Computed values

## NiTeSe2 [P21, no. 4]
r2SCAN+rVV10 results
enthalpy of formation: -0.15 eV atom⁻¹

## MgCdZn2Te4 [I-42m, no. 121], F_Te
hybrid DFT (HSE06) results
transition level ε(-/+) measured from the VBM: 1.62 eV
transition level ε(-/+) measured down from the CBM: 0.62 eV

## Zr4BN3 [Pm-3m, no. 221], dilute Co dopant
DFT (r2SCAN) results
remark: it replaces B; with a chemical potential of -1.42 eV for the replaced atom
heat of solution with respect to the pure elemental solute: 1.59 eV

## Aurivillius-phase Bi2W2O9 [Pbcn, no. 60], paired Bi-on-W and W-on-Bi antisites, charge: 0
DFT (r2SCAN) results
energy cost of swapping two nearby atoms: 2.72 eV

## Li3Ta12O31 [Pm]
DFT (r2SCAN) results
V/N: 12.8 Å3/atom

## AgHgVO4(10-1) slab [C2, no. 5], terminated by O over O
DFT (r2SCAN) results
shift of the outer O atoms toward the vacuum, relative to the slab midplane: -0.24 Å

## CaPtAl [Pnma, no. 62], dilute Sc dopant
DFT (r2SCAN) results
remark: it replaces Ca
ΔH_soln (at solute saturation): 0.28 eV
solute relaxation volume: -6.9 Å³ per solute atom

## GeSiSe3 [C2/m, no. 12], Ge_Si
hybrid DFT (HSE06) results
transition level ε(2-/0) measured from the VBM: 1.18 eV
transition level ε(2-/0) measured down from the CBM: 0.36 eV